Simulation summary

According to r2SCAN meta-GGA, Mo<sub>5</sub>SiP<sub>2</sub> (Immm) has a heat of formation of -0.4 eV/atom.